Computed values

- 8H-carborundum, initially P63mc, polymorph 1: GGA-PBEsol energy difference ΔE with respect to the zincblende phase -0.78 meV atom⁻¹